{"compound": "Be2(BO3)I", "space_group": "No. 167", "method": "r²SCAN", "mean Bader basin volume (Be) [Å³]": 1.6, "mean Bader basin volume (B) [Å³]": 1.6, "mean Bader basin volume (O) [Å³]": 15.4, "mean Bader basin volume (I) [Å³]": 51.2}